Calculated properties

Al₃In₂N₆Sc [P3m1], neutral Oᵢ, 36-atom supercell, elemental reference states by DFT (PBE) (remark: doubtful: it includes the strain energy of another functional's geometry) -> E_f -0.74 eV
MnO [R3̄m], neutral V(O), 28-atom simulation cell, O-rich chemical potentials by DFT (PBEsol) -> E_f 4.13 eV
Ni₂Th [Fd3̄m], neutral V(Th), 24-atom simulation cell, Th-rich chemical potentials by DFT (LDA) (remark: doubtful: it includes the strain energy of another functional's geometry) -> E_f -0.65 eV
chalcopyrite MgSiN2 [I-42d], neutral Si-on-N antisite, 32-atom cell, from the pure elements by DFT (PBEsol) -> E_f 7.72 eV
CaSi2 [P4332], neutral Si vacancy, 24-atom cell, Si-rich by DFT (LDA) (remark: doubtful: it includes the strain energy of another functional's geometry) -> E_f 1.25 eV
Ge-IV, neutral Arᵢ, 32-atom supercell, elemental reference states by PET-OMat-S (machine-learned potential) -> E_f 3.48 eV
GaVC2 [Cm], neutral C vacancy (site 8 of 10), 40-atom cell, from the pure elements by AM05 (remark: doubtful: it includes the strain energy of another functional's geometry) -> E_f -0.22 eV
Ti2Ta2C3 [R3m], neutral C vacancy (site 3 of 3), 28-atom cell, from the pure elements by DFT (PBE) (remark: doubtful: it includes the strain energy of another functional's geometry) -> E_f 0.69 eV
MgO₃Si [R32], neutral V(Mg), 40-atom supercell, elemental reference states by DFT (PBEsol) (remark: doubtful: it includes the strain energy of another functional's geometry) -> E_f 7.96 eV
ScGaN2 [Imma], neutral N vacancy (next to 3 Ga and 3 Sc), 32-atom cell, from the pure elements by DFT (LDA) (remark: doubtful: it includes the strain energy of another functional's geometry) -> E_f 2.79 eV
Hf3S5Se [P3m1], neutral S vacancy (site 2 of 5), 36-atom cell, from the pure elements by MACE-MPA-0+D3(BJ) (machine-learned potential) -> E_f 3.84 eV
AlBN₂ [P3m1], neutral Oᵢ, (0001) biaxial strain ε = -1.6%, 36-atom cell, relative to the pure elements by MACE-MPA-0 (machine-learned potential) -> E_f 0.50 eV
Bi3SbSTe5 [P1], neutral Bi vacancy (site 3 of 3), 30-atom cell, from the pure elements by PBE+D3 (remark: doubtful: it includes the strain energy of another functional's geometry) -> E_f 2.09 eV
tetragonal BaF₄Sn, neutral V(F) (next to 4 Ba), 24-atom supercell, elemental reference states by vdW-DF-cx -> E_f 5.69 eV
K₂NbO₆Ta [Fm3̄m], neutral V(Ta), 40-atom supercell, elemental reference states by RPBE (remark: doubtful: it includes the strain energy of another functional's geometry) -> E_f 16.71 eV
AgAl₃ [P4/mmm], neutral V(Al) (next to 12 Al), Ag-rich chemical potentials, 32 atoms per supercell, biaxial ε∥ = -1% in (001) by PET-OMat-S (machine-learned potential) -> E_f 0.50 eV